Compound	Symmetry	System	Functional	Remark	Result
α-cristobalite SiO2(101) slab with single (Q3) silanols at a coverage of 4.9 nm⁻²	-	Cl atom (bonded to Zr; accepting an H bond from O; one of 4 alike) of intact adsorbed ZrCl4, coverage 0.61 per nm²	PBEsol ΔSCF on r2SCAN+rVV10 geometries	its lab check passed, but had no case like this	Cl 2p3/2 binding energy (referenced to the vacuum level of the adsorbate-free surface, calibrated to one measured line) 204.07 eV
Σ11 (113)[1-10] symmetric tilt grain boundary in L12 Al3Sc	-	-	DFT (r2SCAN)	-	largest cavity radius, center to nearest nucleus 2.23 angstrom
O at the Σ9 (111)/(-1-15)[1-10] ATGB of fcc Cu	-	one solute atom per 1.00 nm²	RPBE	the same calculation in r2SCAN missed its lab check	segregation energy at the most stable site, relative to an interstitial site in bulk Cu (negative = favorable segregation) -0.72 eV
4H-SiC	-	substitutional In impurity at the C site (InC), 4H polytype, hexagonal (h) C site, charge +1, 2 unpaired electrons	DFT (PBEsol)	its small supercell probably lowers the symmetry; from a small supercell, whose images affect the defect strongly; sensitive to a small gap between the defect's levels	In–Si stretching force constant for the nearest Si atom 15.4 eV/Å²; bond-stretching force constant between indium and each of its 2nd to 4th closest silicon atoms 11.9 eV/Å²
gas-phase reaction SnCl4(thf) → SnCl4 + THF	-	thf: tetrahydrofuran	a collision-limit estimate on r2SCAN-D4//PBE0-D3(BJ)	not checked against measurements	upper-bound log10 k(p→∞) at 200 °C, with k in s⁻¹ 12.4
SiOCN glass (H atomic fraction 11%, model stoichiometry Si40O40N18C10H14)	-	reaction Si-O + HF → Si-F + H-O of one molecule with one Si-O bond, at one 1.65 Å bond picked for a low transition state, with the attacked Si bonded to 1 O, 2 N and 1 C, and the leaving O to 2 Si at an angle of 121° to the bond	rev-vdW-DF2 on r2SCAN+rVV10 geometries	the same calculation in r2SCAN+rVV10 missed its lab check on reaction energies; the glass is a bond-switching model	energy change on reaction, starting from the free gas and the gas-free glass (negative when favoured) -0.29 eV
(10-10)-plane 180° domain wall of wz-Al0.796Sc0.204N	-	the zigzag inversion boundary IDB*, one random arrangement of 216 sites	PBEsol on r2SCAN+rVV10 geometries	not checked against measurements	γ_DW 181 mJ/m²
a-HfO2 with a surface OH coverage of 6.7 per nm²	-	reaction MoO2Cl2 → MoO2Cl* + Cl* at a full inhibitor layer of acetylacetone (enol) (bound by Hacac + OH* → C5H7O2* + H2O; 3.3 per nm²), less one molecule per cell,, 1.19 nm² cell, gas at 10 Pa	transition-state theory on r2SCAN+rVV10	not checked against measurements; from a constrained structure, not a true saddle; one patch of a glass that a learned potential made; the product can fall back, so it assumes a further step that takes 1 s; the top may be a constrained point on the way into the layer; with estimated vibrations	base-10 logarithm of the per-site net rate in s⁻¹ at 250 °C, assuming no competing reactions -2.2; base-10 logarithm of the per-site net rate in s⁻¹ at 400 °C, assuming no competing reactions -4.2; base-10 logarithm of the per-site net rate in s⁻¹ at 550 °C, assuming no competing reactions -5.9
the aqueous oxidation of the Ge-Ge bond of GeH2(GeH3)-GeH3 (a cluster model of germanium) by H2O2	-	3 further explicit waters, etchant at 1 mol/L, one-step oxidation	r2SCAN-D4/SMD//B3LYP-D4	this method missed its lab check; B3LYP-D4 and ωB97M-V disagree, so the saddle may be misplaced; ωB97M-V's barriers for Ge and SiGe are far above those from measured etch rates	Gibbs energy of activation at 25 °C taken as the largest increase from the reactants or any preceding minimum 108.3 kJ mol⁻¹; log10 of the Eyring rate constant per bond (s⁻¹) at 25 °C and 1 M etchant -6.2
oxygen interstitial defect in a-In-Ga-O, In/Ga = 1/5	-	at a site where it rests at charge 0 as a peroxide ion, with O bonded to Ga at 1.93 Å, Ga at 2.01 Å, and O bonded to Ga at 1.94 Å, Ga at 2.18 Å	HSE06 (relaxed in HSE06)	a learned potential made the glass; not checked against measurements, and a related check on crystals missed; the RPA puts such levels lower in energy; one site in one model	charge-state transition level (0/−2) under the CBM 1.43 eV
a-InGaZnO4 at a low density of 5.53 g/cm³	-	O atom (neighbours Zn at 1.98 Å (which has 3 O), Zn at 2.04 Å (4 O), In at 2.13 Å (6 O), In at 2.14 Å (5 O); 2.67 Å from the defect) at an O vacancy holding one H (charge +1; as H on metal; the missing O was bonded to 2 In, 1 Ga and 1 Zn; nearest metals Ga at 1.7 Å, Zn at 2.0 Å, In at 2.6 Å, In at 2.9 Å and Ga at 3.2 Å)	LAK ΔSCF on r2SCAN geometries	not checked against measurements; a learned potential made the glass; without the cell's charged background, about 0.2 eV higher per unit of positive charge	O 1s core-level shift (CLS) from the mean O binding energy in the pristine film 0.22 eV
interstitial O atom in the vicinity of the a-Al2O3/a-InGaZnO4 interface	-	5.3 Å into the amorphous InGaZnO4 from interface 2, bonded to 1 Ga + 1 O + 1 Zn at charge +2, bonded to 1 Ga + 2 In at charge -2, Fermi level at the VBM of amorphous InGaZnO4, against O2 molecules	HISS	one site in one model; not checked against measurements	defect formation energy E_f for q = +1 -0.77 eV; defect formation energy E_f for q = 0 1.08 eV; defect formation energy E_f for q = -1 3.89 eV
diamond (C)	-	H at an interstitial site (H_i), charge -1, no free-carrier scattering, 1e20 defects/cm³, 300 K, relaxation-time approximation	r2SCAN + T-matrix and Boltzmann transport	this method missed its lab check on dopants that give free carriers	50% accumulation frequency of the lattice thermal conductivity 8.1 THz; phonon MFP Λ at κ_cum/κ_L = 50% 840 nm
Si at the Σ17 (530)[001] symmetric tilt grain boundary in bcc Mo	-	substituting for Mo 0.5 Å from the boundary plane, one solute atom per 0.87 nm²	DFT (r2SCAN)	this method missed its lab check	segregation energy relative to a substitutional site in bulk Mo (negative = favorable segregation) -0.64 eV
aqueous conversion of [Sn(C2H3N3)(OH)(H2O)2]⁺ (distorted seesaw, singlet, ligand bound by 1 ring N, protonated at ring N) to [Sn(C2H3N3)(OH)(H2O)]⁺ (trigonal pyramidal, singlet, ligand bound by 1 ring N, protonated at ring N)	-	balanced by liquid water; ligand, in any protonation state: 1,2,4-triazole	PBE0-D3(BJ)/SMD//B3LYP-D4 with no outer waters	not checked against measurements	change in standard Gibbs free energy at 25 °C -6.1 kJ mol⁻¹
the intermediate in the aqueous cleavage of the B-O bond of [B(OH)3-OSiH3]⁻ (a cluster model of borosilicate glass) by F⁻	-	3 further explicit waters, etchant at 1 mol/L, dissociative path; at this point: with the bond broken and nothing in its place	B3LYP-D4/C-PCM	continuum solvation is poor at so high a charge	length of the B–O bond to the leaving group 3.471 angstrom
W(110) (clean) vs. a-TiO2 (4.1 OH nm⁻²)	-	initial uptake of tetrakis(dimethylamido)hafnium after the inhibitor acetic acid (100 Pa; a full layer wherever it stays), precursor at 10 Pa	transition-state theory on r2SCAN+rVV10 (no better than guessing on published processes)	this method missed its lab check on sticking probabilities; first steps on ideal surfaces, not a film's selectivity; one patch of a glass that a learned potential made; the limits are for a further step that takes 1 s or no time; this approach missed its lab check on selectivity; uptake on TiO2 is rough; uptake on W(110) is rough	lower bound on log10(r_uptake on W(110) / r_uptake on TiO2) at 150 °C -27.3; lower bound on log10(r_uptake on W(110) / r_uptake on TiO2) at 250 °C -22.4; lower bound on log10(r_uptake on W(110) / r_uptake on TiO2) at 350 °C -19.1; upper bound of log_10(r_W(110)/r_TiO2), r = uptake rate, at 150 °C -19.1; upper bound of log_10(r_W(110)/r_TiO2), r = uptake rate, at 250 °C -13.3; upper bound of log_10(r_W(110)/r_TiO2), r = uptake rate, at 350 °C -9.3
tetragonal YNi2Si2	I4/mmm, #139	(110) top surface, current along [1-11], single crystal with fully diffuse surfaces	r2SCAN + a Boltzmann size-effect model	not checked against measurements; its bulk resistivity comes from a calculation that missed its lab check	resistivity of a 5 nm wide square wire at 295 K 31.8 μΩ cm; resistivity of a 10 nm wide square wire at 295 K 22.7 μΩ cm; resistivity of a 20 nm wide square wire at 295 K 18.2 μΩ cm
gas-phase dissociative electron attachment e⁻ + InH2(NMe2) → InH(NMe2) + H⁻	-	-	PBE0-D3(BJ)//ωB97X-D3(BJ)	not checked against measurements	thermochemical reaction threshold ΔE(0 K) 2.35 eV
glassy ZrSiO4	-	reaction Si-O + H2O → Si-OH + H-O of one molecule with one Si-O bond, at one 1.62 Å bond picked for a low product, with the attacked Si bonded to 4 O, and the leaving O to 1 Si and 2 Zr at angles of 90° and 171° to the bond	PBE0-D3(BJ) on r2SCAN+rVV10 geometries	a learned potential made the glass; the attacked bond doesn't fully break	computed supercell band gap at Γ in the product state 6.21 eV
the reaction CH3CH(CH3)CH3* → CH3C(CH3)CH3* + H* on Ru(10-11)	-	-	r2SCAN+rVV10//rev-vdW-DF2	the same calculation in rev-vdW-DF2 missed its lab check	activation energy from the adsorbed reactant 0.66 eV; E_TS − E(gas-phase reactant) -0.05 eV
a-Al2O3 with a surface OH coverage of 7.2 per nm²	-	Mo(C6H6)2 adsorbed on a full inhibitor layer of bis(dimethylamino)dimethylsilane (bound by SiMe2(NMe2)2 + H* → SiC4H12N* + C2H7N; 1.8 per nm²), 1.11 nm² cell	HSE06-D3(BJ)//r2SCAN+rVV10	not checked against measurements; a structure isn't fully relaxed; one patch of a glass that a learned potential made; the slab has a lower form	energy change on adsorption of the intact molecule (negative if bound) -0.66 eV
dissociative (e,2e) reaction of gas-phase CCl yielding C⁺ and atomic Cl	-	-	PBE0-D3(BJ)//ωB97X-D3(BJ)	not checked against measurements	thermochemical reaction threshold ΔE(0 K) 15.82 eV
reaction TiF4* + Si* → TiF3* + SiF* on Si-terminated C49-TiSi2(021) (axes a < c < b)	-	-	harmonic transition-state theory on RPBE//rev-vdW-DF2	DFT didn't follow the whole path	log10 of the forward rate constant in site⁻¹ s⁻¹ at 200 °C and unit coverages 3.8; log10 of the forward rate constant in site⁻¹ s⁻¹ at 300 °C and unit coverages 5.2; log10 of the forward rate constant in site⁻¹ s⁻¹ at 400 °C and unit coverages 6.1